Computed values

Formula	Theory	Result
protonolysis reaction Ta(OH)$_3$Br$_2$(g) + H$_2$O(g) → Ta(OH)$_4$Br(g) + HBr(g)	ωB97X-D3(BJ)	R_Ta–Br (reacting bond in reactant 1) 2.45 Å; MBO(Ta–Br) for the reacting bond in the first reactant 1.09; Ta partial charge in the first reactant (Hirshfeld scheme) 0.73 e; H–O bond length (reacting bond, second reactant) 0.96 Å; Mayer bond index for the H-O bond that reacts in the second reactant 1.00
protonolysis reaction TaH$_3$Br$_2$(g) + H$_2$(g) → TaH$_4$Br(g) + HBr(g)	ωB97X-D3(BJ)	R_Ta–Br (reacting bond in reactant 1) 2.40 Å; MBO(Ta–Br) for the reacting bond in the first reactant 1.21; Ta partial charge in the first reactant (Hirshfeld scheme) 0.46 e; length of the reacting H–H bond in the second reactant 0.76 Å; H-H Mayer bond order (reacting bond, second reactant) 1.00
protonolysis reaction TaBr$_4$Cl(g) + HCl(g) → TaBr$_3$Cl$_2$(g) + HBr(g)	ωB97X-D3(BJ)	R_Ta–Br (reacting bond in reactant 1) 2.41 Å; MBO(Ta–Br) for the reacting bond in the first reactant 1.23; Ta partial charge in the first reactant (Hirshfeld scheme) 0.50 e; H–Cl bond length (reacting bond, second reactant) 1.28 Å; Mayer bond index for the H-Cl bond that reacts in the second reactant 0.99
protonolysis reaction Ta(NH$_2$)$_3$Br$_2$(g) + NH$_3$(g) → Ta(NH$_2$)$_4$Br(g) + HBr(g)	ωB97X-D3(BJ)	R_Ta–Br (reacting bond in reactant 1) 2.51 Å; MBO(Ta–Br) for the reacting bond in the first reactant 0.95; Ta partial charge in the first reactant (Hirshfeld scheme) 0.68 e; H–N bond length (reacting bond, second reactant) 1.01 Å; Mayer bond index for the H-N bond that reacts in the second reactant 1.00